Calculated properties

## hydroxylated wurtzite ZnO(0001) with a bridging OH density of 5.6 × 10¹⁴ cm⁻², C atom (in C2H5Zn; bonded to 2 H, C and Zn) of the adsorbed product of the step O-H* + ZnEt2 → O-ZnEt* + C2H6, θ = 0.92 nm⁻²
HSE06 ΔSCF on r2SCAN+rVV10 geometries results
remark: its lab check passed, but had no case like this; the slab has an unscreened polarization field; the slab's own field lowers the top's lines by roughly 0.2 eV against the substrate's; the product may have lower forms
carbon 1s ionisation energy referred to the adsorbate-free surface's vacuum level after calibration against a single measured line: 287.21 eV

## NiSi (No. 62), cleavage along the (101) plane, structure type: MnP, cell edges: b < a < c, plane spacing at cut: 0.71 Å, termination: Si (both sides)
r2SCAN meta-GGA results
remark: not checked against measurements
relaxed work of separation W_sep in the 1×1 surface cell (both surfaces combined): 3.76 J/m²
unrelaxed work of separation (both surfaces combined): 4.15 J/m²
maximum traction under rigid separation: 32.1 GPa
crack opening at the maximum of the traction–separation curve: 0.6 angstrom
unrelaxed cleavage energy per broken bond: 0.55 eV

## corundum-type Ga2O3, Mo replacing Ga (Mo_Ga), in the q = +3 charge state
r2SCAN meta-GGA results
smallest eigenvalue of the on-site force-constant matrix of Mo: 33.4 eV/Å²
on-site IFC of Mo (intermediate axis): 41.9 eV/Å²
Mo self-force constant along the stiffest principal axis: 41.9 eV/Å²

## gas-phase reaction ScH3 + H2O → ScH2(OH) + H2
CCSD(T)//PBE0-D3(BJ) results
remark: not checked against measurements
enthalpy change of the reaction at 298 K: -198.7 kJ mol⁻¹

## tetragonal HfO2:Si (P42/nmc, Si at 6.25% of cations), epitaxially strained to the (111) plane of the polar phase at +3% biaxial strain, in its own lowest-energy orientation, single Hf30Si2O64 SQS
DFT (PBEsol) results
remark: not checked against measurements; the tetragonal cell is distorted, and is tetragonal only on average
short lattice constant of the pseudocubic cell: 5.041 angstrom
intermediate pseudo-cubic cell parameter: 5.138 angstrom
length of the longest pseudocubic cell edge: 5.205 angstrom

## S/Mo(110) with 4.8 S atoms nm⁻² adsorbed on the originally clean surface, removal of one surface atom as Mo(g), 0.84 nm² supercell
RPBE//r2SCAN+rVV10 results
remark: not checked against measurements; an upper bound
lowest removal energy found among the sites, with any ligands supplied by the surface: 6.54 eV

## m-HfO2, defect pair of N replacing O and an O-site vacancy (N_O–V_O), charge 0, spin 1/2, on the O site with 4 Hf at a mean 2.20 Å and the O site with 3 Hf at a mean 2.08 Å, about C1 symmetry, nucleus: O with 3 Hf at 2.05 to 2.12 Å, 3.62 Å from the atom with the most spin
DD-PBE0 on HSE06 geometries results
isotropic hyperfine parameter a for ¹⁷O: -11.0 MHz
¹⁷O anisotropic hfi parameter (A∥ − a)/2: -3.05 MHz
quadrupolar coupling constant χ of oxygen-17: 0.78 MHz
site spin magnetisation (Voronoi-cell integration): 0.044 electrons

## *CF2C(O)CC(CF3)O → *CF3C(O)CC(CF)O + *F over Cu(111)
optB88-vdW//rev-vdW-DF2 results
remark: the same calculation in rev-vdW-DF2 missed its lab check
activation energy from the adsorbed reactant: 0.75 eV

## hydroxylated bixbyite Y2O3(111) (3.1 bridging OH/nm²) after adsorption of 4.1 HF/nm², removal of one surface atom as YF3(g), 1.94 nm² supercell
rev-vdW-DF2//r2SCAN+rVV10 results
remark: not checked against measurements; an upper bound
lowest removal energy found among the sites, with any ligands supplied by the surface: 5.70 eV

## gas-phase ligand exchange between HfCl4 and SiH2Cl2 to form HfHCl3 and SiHCl3
ωB97X-D3(BJ) results
relative entropy ΔS of the singlet TS in step 2 of 2 at 298 K and 1 bar (separated reactants as zero): -174.2 J/(mol K)
ZPE contribution to ΔH‡ referenced to infinitely separated reactants (singlet channel, step 2 of 2): 0.3 kJ mol⁻¹

## alpha-Al2O3 (No. 167), Ir replacing Al (Ir_Al), net spin moment: 2 μB for charge +2, 1 μB for charge +1
r2SCAN meta-GGA results
remark: such energies were too low in their lab check
Eem for electron capture at q = +2 (vertical, if radiative): 5.63 eV
vertical hole photoionization energy of the defect in charge state +2: 1.52 eV

## Σ43 (335)[1-10] symmetric tilt grain boundary in bcc W
r2SCAN meta-GGA results
largest interstitial site radius, taken to the nearest atomic centre rather than the atom's surface: 2.13 angstrom

## single Ru atom adsorbed on Ti(0001) at a biaxial strain of −1.5%
r2SCAN+rVV10 results
remark: this method missed its lab check on metal adatoms
E_ads (vs. isolated atom, negative = bound): -6.543 eV

## perovskite-structured CaTiO3 with 1 vacancy on the Ca sublattice and 1 on the O sublattice per 8 f.u., most stable configuration found, fully relaxed, P1 symmetry, pseudocubic a ≤ b ≤ c
r2SCAN+rVV10 results
remark: not checked against measurements; functionals give different space groups; the cell is polar, so this may be a frozen ferroelectric's response; includes local shifts around the defects
ionic polarization P_ion (nominal charges): 17.9 μC/cm2

## MoOBr surface species on an MoSi2(112) slab (tetragonal, Si-terminated)
detailed balance with unit sticking on optB88-vdW//rev-vdW-DF2 results
remark: the same calculation in rev-vdW-DF2 missed its lab check on binding energies
lg(k_des/s⁻¹) at T = 200 °C: -40.6
lg(k_des/s⁻¹) at T = 300 °C: -30.3
lg(k_des/s⁻¹) at T = 400 °C: -23.1

## amorphous SiO2 with 4.1 OH per nm², etch step (*O)2Si(OH)2 + HCl(g) → (*O)SiCl(OH)2 + *OH (HCl breaking the Si-O back bond), at a site where one Si atom starts bonded to O at 1.60, O at 1.63, O at 1.64, O at 1.64 Å, 1.45 nm² cell
r2SCAN+rVV10 results
remark: this method missed its lab check on barriers; one patch of a glass that a learned potential made; one site of one small amorphous model; the surface is metastable, as it has a lower form
barrier height measured from the adsorbed state: 1.43 eV
transition-state energy vs. reactants at infinite separation: 1.09 eV
reverse barrier: 1.06 eV
overall energy barrier (largest energy rise from any state to any later state): 1.43 eV